Calculated properties

HSE03 gives a Cd-for-Sc substitution (Cd_Sc) in B2 AuSc (1-in-16 replacement) a N(E) within ~0.4 eV of E_F of 0.534 states/eV per atom.
r²SCAN+rVV10 gives a Cu-for-Fe substitution (Cu_Fe) in CsCl-type iron monoaluminide (1-in-16 replacement) (remark: doubtful) a N(E) within ~0.4 eV of E_F of 0.656 states/eV per atom, a degree of spin polarisation around E_F of -52.37 %, a M_tot per cell of 23.25 Bohr magnetons and a max. atomic spin moment m_s of 2.898 Bohr magnetons.
DFT (PBEsol) predicts that a neutral missing Ba atom (v_Ba) in intermetallic Ba₂Au₄Ga₃Sn (space group P4̄m2) (simulation box of 30 atoms) has a N(E) within ~0.4 eV of E_F of 0.470 states/eV per atom.
HSEsol predicts that a Sn-for-Ta substitution (Sn_Ta) in CuAl2-type NiTa₂ (1-in-16 replacement) has a N(E) within ~0.4 eV of E_F of 0.626 states/eV per atom.